Computed values

Zn-Sn co-doped wurtzite AlN with 25% Zn and 25% Sn on the cation sites, stress-free, Al₂₄Zn₁₂Sn₁₂N₄₈ SQS supercell, one configuration, monodomain by r²SCAN+rVV10 (remark: not checked against measurements) → piezoelectric stress coefficient e33 1.36 C/m², piezoelectric stress coefficient e31 -0.57 C/m², piezoelectric stress coefficient e15 -0.39 C/m², clamped-film piezoelectric coefficient e31,f -1.00 C/m²